Within PET-OMat-S (machine-learned potential), NbFeIrAl (space group F-43m) (remark: without LO-TO splitting) is found to have a highest Γ-point phonon frequency of 292 cm⁻¹. Within DFT-PBEsol, the (0 1 0) surface of Pd6AuSb2 (space group C2/m) (d_slab = 8.3 Å) is found to have a surface energy of 1.27 J/m². Within hybrid DFT (HSE06), neutral H in an interstitial position (H_i) in Ra2MnF6 (space group P-3m1) (periodic cell with 27 atoms) is found to have a calculated largest energy gap near the Fermi level of 4.262 eV, a calculated electronic gap between occupied and empty levels of 4.262 eV, a M_tot per cell of 16 Bohr magnetons and a largest local spin magnetic moment μ_spin of 4.630 Bohr magnetons. Within r²SCAN+D3(BJ), tantalum ditelluride (space group Cm) is found to have a near-Fermi-level density of states (DOS, window half-width ≈ 0.4 eV) of 0.590 states/eV per atom. Zr3Co2Ga4 (space group C2/m) was studied in DFT-PBEsol, where its bulk modulus K equals 138 GPa. C substituting for B (3-fold site) in YNiB4 (space group I4/mmm) (1 in 16) was studied in PET-OMat-S (machine-learned potential), where its substitutional energy equals 0.74 eV. Within HSE12s, I incorporated on the Br sublattice (IBr) in ScBi2S4Br (space group C2/m) (substitution level 1/6) (remark: doubtful: the step to a band edge, which was taken from another method's bands, may not hold here) is found to have a calculated largest energy gap near the Fermi level of 2.791 eV and a calculated electronic gap between occupied and empty levels of 2.791 eV. Within DFT (LDA), the (0 0 1) surface of ScTi3 (space group Pmmn) (d_slab = 15.7 Å) (remark: doubtful: it includes the strain energy of another functional's geometry) is found to have a surface energy of 1.79 J/m². Within DFT (LDA), a 2D form of Sn2PtS6 (space group C2/m) (1L) is found to have a conduction band minimum below the vacuum level of 5.14 eV. Au incorporated on the Zn sublattice (AuZn) in Ca3Mg7Zn2 (space group R-3m) (substitution level 1/8) was studied in r²SCAN+SOC, where its near-Fermi-level density of states (DOS, window half-width ≈ 0.4 eV) equals 0.549 states/eV per atom. Neutral antisite Ag on the Mo sublattice (AgMo) in a sheet of Ag2MoBr6 (periodic cell with 36 atoms) was studied in DFT (r2SCAN), where its electron work function equals 6.45 eV. Neutral Cu in an interstitial position (Cu_i) in ScMnF5 (space group C2/c) (28-atom supercell, referenced to the pure elements) was studied in hybrid DFT (HSE06) (remark: doubtful: it includes the strain energy of another functional's geometry), where its ΔE_f equals 3.10 eV. Within hybrid DFT (HSE06), the (110) surface of MgSc3In2 (space group P4/mmm) (7.5 Å film) (remark: doubtful: it includes the strain energy of another functional's geometry) is found to have a surface energy of 1.14 J/m². UCuAs2 (space group P4/nmm) was studied in PET-OMat-S (machine-learned potential), where its atomic volume equals 18.8 A^3/atom. A neutral Al-on-Pt antisite (12-fold site) in Pt2PdAl (space group Fmmm) (32-atom cell, from the pure elements) was studied in DFT (r2SCAN), where its ΔE_f equals -1.20 eV. TiW (space group R3) was studied in hybrid DFT (HSE06), where its near-Fermi-level density of states (DOS, window half-width ≈ 0.4 eV) equals 0.585 states/eV per atom.